DFT results

formula & symmetry & case & expt. & functional & remark & result \\
\hline
K$_{2}$ThSb$_{2}$ & P$\bar{3}$m1 & - & - & HSE06 & - & volume 38.2 Å³/atom \\
CsRbSn$_{2}$O$_{3}$ & R$\bar{3}$m & - & - & r²SCAN & without LO-TO splitting & highest zone-center phonon frequency 695 cm-1 \\
Ba$_{2}$PdAuP$_{2}$ & Amm2 & - & - & PBEsol & - & volume 24.2 Å³/atom \\
Sn$_{4}$PbGeSi$_{2}$ & Cm & -1.5% biaxial strain in the (001) plane & - & r²SCAN & without LO-TO splitting & highest zone-center phonon frequency 379 cm-1 \\
Ag4O3 & I41/amd & on the lattice of Cu4O3 & - & r²SCAN & - & lowest optical phonon at the zone centre (negative if imaginary) -182.2 cm⁻¹ \\
Ta$_{2}$WAl$_{3}$ & R$\bar{3}$m & on the lattice of Hf2WAl3 & - & PBEsol & - & resistivity times mean free path, ρλ (along c) 13.65 10⁻¹⁶ Ω m² \\
LaInS2 & R3m & - & - & r²SCAN & - & volume 29.3 Å³/atom \\
AgGaS$_{2}$ & P3m1 & - & AgGaS2 (I-42d): band gap = 2.56 eV & PBEsol & - & calculated band gap 0.71 eV \\
V$_{4}$W & R$\bar{3}$m & - & - & PBEsol & - & volume 13.5 Å³/atom \\
InAlSb2 & R3m & +1.5% biaxial strain in the (0001) plane & - & PET-OMAD-S (machine-learned potential) & - & volume 32.4 Å³/atom \\
Mg-Co-Zn-Cu compound Mg2CoZnCu2 & C2/m & - & - & HISS & - & calculated band gap 0.00 eV \\
Ba$_{2}$TaSnO$_{6}$ & P4/mmm & -0.75% uniaxial strain along [110] & - & HSE06 & - & density of states within about 0.2 eV of the Fermi level 0.076 states/eV per atom; energy relative to the unstrained cell 0.565 meV/atom; uniaxial stress, positive in tension -1.669 GPa \\